{"compound": "SrZrAg2Zn2", "space_group": "No. 164", "method": "HSE", "atomic volume [Å³/atom]": 22.5}
{"compound": "VMn2Ga", "space_group": "No. 123", "method": "LDA", "remark": "doubtful: the result may owe much to the strain of another method's geometry", "magnetic moment [μB per atom]": 0.55, "observed": "VMn2Ga (L2_1, Fm-3m): saturation moment per atom 0.415 μB"}
{"compound": "Ca3AlN3", "space_group": "No. 123", "method": "HSE", "density of states within about 0.2 eV of the Fermi energy [states/eV per atom]": 0.131}
{"compound": "VS", "space_group": "No. 187", "method": "optB88-vdW", "theoretical electronic band gap [eV]": 0.00}
{"compound": "zinc-blende MgSe", "space_group": "F-43m", "system": "+2.4% biaxial strain in the (111) plane", "method": "GLLB-SC", "theoretical minimum direct band gap [eV]": 4.615, "observed": "unstrained MgSe (zinc blende, F-43m): band gap 4.05 eV (300 K)"}
{"compound": "tetra-auricupride (AuCu)", "system": "uniaxially strained by -1% along [100]", "method": "EAM (force field)", "min. optical phonon freq. at Γ (imag. as negative) [cm^-1]": 145.7}
{"compound": "BaSiF6", "space_group": "R-3m", "system": "+3% uniaxial strain along [0001]", "method": "HISS", "theoretical electronic band gap [eV]": 11.24}
{"compound": "RbLiCdS2", "space_group": "No. 156", "method": "MS1", "theoretical electronic band gap [eV]": 2.13}
{"compound": "MgScPdSn", "space_group": "No. 216", "method": "GGA-PBEsol", "heat of formation [eV/atom]": -0.63}
{"compound": "Au2InBi2Sb", "space_group": "P-4m2", "method": "r²SCAN", "density of states within about 0.4 eV of the Fermi energy [states/eV per atom]": 0.419, "maximum zone-centre vibrational frequency of the computational cell [cm^-1]": 117.5}
{"compound": "Y2SeH4", "space_group": "No. 166", "method": "HSEsol", "theoretical minimum direct band gap [eV]": 2.039, "directionally averaged hole effective mass (harmonic mean) [mₑ]": 0.134, "Voigt–Reuss–Hill shear modulus [GPa]": 66.49, "Hill-averaged Young's modulus [GPa]": 160.4, "C11 [GPa]": 202.0, "C12 [GPa]": 48.68}
{"compound": "ScCu4Ga", "space_group": "No. 216", "method": "GGA-PBEsol", "Voigt–Reuss–Hill shear modulus [GPa]": 63.09, "Hill-averaged Young's modulus [GPa]": 163.8, "C11 [GPa]": 197.3, "C12 [GPa]": 104.1, "C44 [GPa]": 77.25, "VRH Poisson's ratio": 0.298}
{"compound": "Ta2O5", "space_group": "No. 65", "system": "+2.4% (010) biaxial strain", "method": "r²SCAN+D3(BJ)-ATM", "theoretical electronic band gap [eV]": 2.48, "observed": "unstrained Ta2O5 (phase not stated): band gap 4.0 eV (approximate)"}
{"compound": "Mg2NiO3", "space_group": "No. 164", "method": "GGA-PBEsol", "theoretical electronic band gap [eV]": 1.25}
{"compound": "BaLaNiO4", "space_group": "No. 107", "method": "GGA-PBEsol", "density of states within about 0.2 eV of the Fermi energy [states/eV per atom]": 0.168, "Voigt–Reuss–Hill shear modulus [GPa]": 63.69, "Hill-averaged Young's modulus [GPa]": 166.8, "C11 [GPa]": 234.7, "C12 [GPa]": 97.51, "C13 [GPa]": 100.2}
{"compound": "ordered Cd0.5Hg0.25Zn0.25Te", "space_group": "No. 25", "method": "r²SCAN+rVV10", "directionally averaged hole effective mass (harmonic mean) [mₑ]": 0.167}